Computed values

- TaRh2Al in I4/mmm: GGA-PBEsol DOS within ~0.2 eV of EF 0.464 states/eV per atom, mean Fermi speed 3.630 10⁵ m/s, isotropic shear modulus μ (Hill approximation) 82.25 GPa, aggregate Young's modulus Y (VRH) 221.4 GPa, elastic stiffness c11 296.9 GPa, elastic stiffness c12 213.9 GPa
- HgPt₄ in R3̄m, rhombohedral: OFR2 DOS within ~0.2 eV of EF 1.320 states/eV per atom
- Ir₂ZrCa in P4/mmm, tetragonal, -4.5% equibiaxial strain in (001): GGA-PBEsol (remark: doubtful) DOS within ~0.2 eV of EF 0.364 states/eV per atom, mean Fermi speed 7.240 10⁵ m/s
- BaNd₃N in Pm3̄m, cubic: AM05+U+SOC DOS within ~0.2 eV of EF 0.984 states/eV per atom, largest atomic spin magnetic moment 2.904 Bohr magnetons, maximum absolute local orbital moment 3.074 Bohr magnetons
- HfTiNbC3 in I4mm: HSE06 hybrid DFT DOS within ~0.2 eV of EF 0.190 states/eV per atom
- Cu₅YTe in P4/mmm, tetragonal, in the unit cell of YPd₅Te: LDA (VWN) DOS within ~0.2 eV of EF 0.461 states/eV per atom
- VHfCSi in Pmn2₁, orthorhombic, in the unit cell of HfTiCSi: r2SCAN meta-GGA DOS within ~0.2 eV of EF 0.623 states/eV per atom
- V₂WC₃ in Cm, monoclinic: r2SCAN+SOC DOS within ~0.2 eV of EF 0.780 states/eV per atom
- Tl₃Pd₂ in P3̄m1, trigonal, -2.4% equibiaxial strain in (101̄0): r2SCAN meta-GGA DOS within ~0.2 eV of EF 0.279 states/eV per atom, strain energy Es 8.423 meV atom⁻¹, average in-plane stress (tensile positive) -2.500 GPa
- Hf2TaSi6 in C222: GGA-PBEsol DOS within ~0.2 eV of EF 0.265 states/eV per atom, isotropic shear modulus μ (Hill approximation) 129.4 GPa, aggregate Young's modulus Y (VRH) 307.3 GPa, Poisson's ratio (Voigt–Reuss–Hill average) 0.188, polycrystalline longitudinal sound velocity 6.266 km/s, transverse elastic wave velocity in the polycrystal 3.885 km/s
- Hf2Cr3Pt in R-3m: MS2 DOS within ~0.2 eV of EF 1.178 states/eV per atom
- In₅Sr in P6/mmm, hexagonal, sheared by +3.38% between the [112̄0] and [0001] axes: r2SCAN meta-GGA DOS within ~0.2 eV of EF 0.469 states/eV per atom, strain energy Es 1.867 meV atom⁻¹, shearing stress (τ) 0.620 GPa
- GaCdSc in P6̄m2, hexagonal, in the unit cell of ScAgGa: DFT-LDA DOS within ~0.2 eV of EF 0.645 states/eV per atom, mean Fermi speed 4.607 10⁵ m/s
- GaAu₂Mn in Fm3̄m, cubic, [110] axis strained uniaxially by +1.2%: DFT-LDA DOS within ~0.2 eV of EF 0.434 states/eV per atom, mean Fermi speed 7.367 10⁵ m/s, degree of spin polarisation around EF -17.05 %, largest atomic spin magnetic moment 3.680 Bohr magnetons
- Ru2AuGa4 in I4/mmm: BEEF-vdW DOS within ~0.2 eV of EF 0.570 states/eV per atom
- ordered Hf₀.₂₅Zr₀.₇₅C in Pm3̄m, cubic: GGA-PBEsol DOS within ~0.2 eV of EF 0.145 states/eV per atom
- V₂HfC₂ in R3̄m, rhombohedral: GGA-PBEsol DOS within ~0.2 eV of EF 0.428 states/eV per atom
- SrPd in R-3m: GGA-PBEsol DOS within ~0.2 eV of EF 0.823 states/eV per atom
- Ta2Pt in I4/mmm: HSE06 hybrid DFT DOS within ~0.2 eV of EF 0.805 states/eV per atom, mean Fermi speed 4.514 10⁵ m/s
- MoTiCN in P2/m: r2SCAN meta-GGA DOS within ~0.2 eV of EF 0.446 states/eV per atom
- AuRu in P4/nmm, tetragonal: GGA-PBEsol DOS within ~0.2 eV of EF 0.819 states/eV per atom, mean Fermi speed 4.114 10⁵ m/s, isotropic shear modulus μ (Hill approximation) 79.43 GPa, aggregate Young's modulus Y (VRH) 212.9 GPa, elastic stiffness c11 401.6 GPa, elastic stiffness c12 127.9 GPa
- VCs₂I₃F in Immm, orthorhombic, ε = +3% along [010], all other strain components zero: DFT-LDA DOS within ~0.2 eV of EF 0.468 states/eV per atom, degree of spin polarisation around EF 100 %, largest atomic spin magnetic moment 2.911 Bohr magnetons
- SnPtCuSc in F4̄3m, cubic: r2SCAN meta-GGA DOS within ~0.2 eV of EF 0.329 states/eV per atom, mean Fermi speed 5.373 10⁵ m/s, free-carrier plasma energy averaged over all directions 3.880 eV, direction-averaged ρλ 18.38 10⁻¹⁶ Ω m²
- ZrHfCN in Pmn2₁, orthorhombic, in the unit cell of HfMoCN: HSE06 hybrid DFT DOS within ~0.2 eV of EF 0.174 states/eV per atom